Calculated properties

SrMg3Sn2 (C2/m) was studied in r2SCAN, where its 400–700 nm absorption cross section per volume of a sphere in water in the small-particle limit equals 11 μm²/μm³ and its 700–1350 nm absorption cross section per volume of a sphere in water in the small-particle limit equals 3.4 μm²/μm³.
Within r2SCAN, Ca2IrPd3Ge4 (No. 115) is found to have a Drude plasma energy ħΩ_p of 4.65 eV, a vF,rms of 6.48 ×10⁵ m/s, a ρλ of 15.3 ×10⁻¹⁶ Ω m², a lowest Drude plasma frequency of 1.90 eV, a highest plasma frequency ωp in any direction of 5.53 eV and a product of bulk resistivity and mean free path (ρ0λ) along the optimal axis of 10.8 ×10⁻¹⁶ Ω m².
Ba4MnTa3O12 (Im-3m) was studied in r2SCAN+U, where its 400–700 nm absorption cross section per volume of a sphere in water in the small-particle limit equals 1.4 μm²/μm³ and its 700–1350 nm absorption cross section per volume of a sphere in water in the small-particle limit equals 2.7 μm²/μm³.
Within r2SCAN, Nb4Pd (C2/m) is found to have a volume per atom of 17 Å³/atom.
Within r2SCAN, Hf5Sn3O (No. 193) is found to have a CIELAB lightness L* of 76, a CIELAB a* of -1, a b* of 3 and a chroma C* of 3.
Within r2SCAN, CuRh2Te4 (No. 227) is found to have a Cu–Te nearest-neighbor distance of 2.57 Å and a Rh–Te nearest-neighbor distance of 2.65 Å.
Li7P3S11 (No. 2) was studied in r2SCAN, where its Pugh's ratio B/G equals 2.33, its speed of longitudinal sound waves equals 4.53 km s⁻¹, its transverse wave speed cT equals 2.37 km s⁻¹, its average elastic wave velocity vm equals 2.65 km s⁻¹, its Debye temp. equals 289 K and its minimum lattice contribution to the thermal conductivity equals 0.69 W/m-K.
Within r2SCAN, Sr2Pt5B4 (C2/m) is found to have a formation enthalpy of -0.6 eV atom⁻¹.
Within r2SCAN, CaAl2Si3O10 (Cc) is found to have a calculated bandgap of 5.4 eV.
Ca2PdZn5 (No. 63) was studied in r2SCAN, where its Re εr at 633 nm wavelength equals -15 and its ε2 at 633 nm equals 15.
Cr2Ti2O7 (No. 12) was studied in r2SCAN+U, where its formation enthalpy equals -2.7 eV atom⁻¹.
Within HSE06, Li2BaCoO4 (No. 121) is found to have a calculated bandgap of 2.8 eV.
Nb8Al (No. 69) was studied in r2SCAN, where its bulk modulus equals 170 GPa.
V2RhPd (No. 123) was studied in r2SCAN, where its vanadium 3d density of states at the Fermi energy per eV per vanadium atom equals 0.92, its rhodium 4d density of states at the Fermi energy per eV per rhodium atom equals 0.29 and its palladium 4d density of states at the Fermi energy per eV per palladium atom equals 0.14.
Ba2Au4InGe3 (No. 115) was studied in r2SCAN, where its rigidity modulus equals 27.8 GPa, its elastic modulus equals 73.8 GPa, its Poisson's coefficient ν equals 0.33, its ρ_calc equals 9.84 g/cm3, its incompressibility K equals 71.4 GPa and its universal anisotropic index equals 0.41.
RaSi2P2 (No. 105) was studied in r2SCAN, where its main component Vzz of the EFG tensor at P equals -6.92 ×10²¹ V/m² and its asymmetry parameter η of the P EFG tensor equals 0.91.
Zr4InC2Se (No. 187) was studied in r2SCAN, where its main component Vzz of the EFG tensor at In equals -27.3 ×10²¹ V/m², its asymmetry parameter η of the In EFG tensor equals 0.00, its abs(CQ) for In equals 509 MHz, its highest In NQR frequency equals 84.9 MHz, its main component Vzz of the EFG tensor at C equals 0.23 ×10²¹ V/m² and its asymmetry parameter η of the C EFG tensor equals 0.00.
chromium ditelluride (CrTe2) (No. 64) was studied in r2SCAN+rVV10 (remark: elastically unstable), where its single-crystal elastic constant C11 equals 75.5 GPa, its single-crystal elastic constant C12 equals 26.5 GPa, its single-crystal elastic constant C13 equals 28.0 GPa, its single-crystal elastic constant C22 equals 63.2 GPa, its single-crystal elastic constant C23 equals 24.6 GPa and its single-crystal elastic constant C33 equals 45.4 GPa.
Within r2SCAN+U+rVV10, Co2PuCl8 (No. 2) is found to have a μ_0M_s of 0.19 T.
Within r2SCAN, Hf4Ir3Cu (No. 139) is found to have a ρ × λ (worst axis) of 16.7 ×10⁻¹⁶ Ω m².
Within r2SCAN+rVV10, Tl3PmY2S6 (No. 12) is found to have an average Bader charge of Tl of 0.61 e, an average Bader charge of Pm of 1.94 e, an average Bader charge of Y of 2.02 e and an average Bader charge of S of -1.30 e.
Within r2SCAN+rVV10, K2InSb (No. 57) is found to have a density of states at the Fermi level of 0.063 per eV per atom.
Within r2SCAN+rVV10, MgC20N2F28 (No. 2) is found to have an electron mass 3° off the a-axis of 0.86 m_e, an effective mass of electrons at an angle of 15° to the crystallographic b axis of 1.1 m_e and a me* (5° from c*) of 2.2 m_e.
rhombohedral yttrium oxide chloride was studied in r2SCAN+rVV10, where its Pugh's ratio B/G equals 1.91, its speed of longitudinal sound waves equals 4.24 km s⁻¹, its transverse wave speed cT equals 2.36 km s⁻¹, its average elastic wave velocity vm equals 2.63 km s⁻¹, its Debye temp. equals 292 K and its minimum lattice contribution to the thermal conductivity equals 0.70 W/m-K.